Calculated properties

[GGA-PBEsol] Hg2Cd2STe3 (R3m), (11-20) surface plane, 4.5 Å slab: computed band gap Eg = 1.56 eV
[r2SCAN+rVV10] double perovskite strontium cobalt tungstate (I4/m) (remark: not the ground state; doubtful: the run may have ended in a false, metastable or unconverged electronic or spin state): computed band gap Eg = 0.23 eV
[r2SCAN+SOC] PdRhScMg (F-43m), (110) surface plane, 4.5 Å slab: computed band gap Eg = 0.00 eV
[HSE] SnPb3Se2Te2 (Cm), (010) surface plane, 8.8 Å slab: computed band gap Eg = 1.37 eV
[r²SCAN] U3ZrS4Se4 (Pm) (remark: doubtful: so small a gap may close between the k-points): computed band gap Eg = 0.07 eV
[HSEsol] GaIr3Hf3Ge2 (P-62m), (10-10) surface plane, 22.5 Å slab: computed band gap Eg = 0.00 eV
[HISS] Hf3O (P6322): computed band gap Eg = 0.00 eV
[HISS] MoV3Ta8 (I4mm): computed band gap Eg = 0.00 eV
[GGA-PBEsol] PbMn2O6 (P-31m), (11-20) surface, 9.8 Å film (remark: not the ground state): computed band gap Eg = 0.00 eV
[HSE] YWN3 (C2/c): computed band gap Eg = 3.37 eV
[HISS] Sn2CaO3 (Pnma), nanosheet, 2 ML: computed band gap Eg = 2.74 eV
[OFR2] NiNbHfSi2 (C2/m): computed band gap Eg = 0.00 eV
[SOGGA] MoW3S4Te4 (Cm), nanosheet, 2 ML: computed band gap Eg = 1.23 eV
[GGA-PBEsol] RuSn8 (P-62m): computed band gap Eg = 0.00 eV
[rev-vdW-DF2] Sr2CaBN3 (P4/mmm), (110) surface, 7.8 Å film: computed band gap Eg = 1.07 eV
[r2SCAN+D3(BJ)] PdCuZnAl (P4mm), (110) surface, 6.4 Å film: computed band gap Eg = 0.00 eV